First-principles data

formula; system; method; shortest nonbonded B···O distance between adsorbate B and surface O [Å]; largest adsorption-induced change in B-H bond length [Å]
B2H6 adsorbed on α-quartz SiO2(0001) with 9.7 geminal silanols per nm²; coverage 0.70 per nm², intact; r2SCAN+rVV10; 3.21; 0.003